First-principles data

Task: estimate the r2SCAN+rVV10 result for La$_{2}$YHfAs$_{4}$ (P2/m).
Answer: lightness in the CIE L*a*b* color space 68, CIELAB a* (+ red, − green) -1, CIELAB b* (+ yellow, − blue) 0.00 and CIELAB chroma 1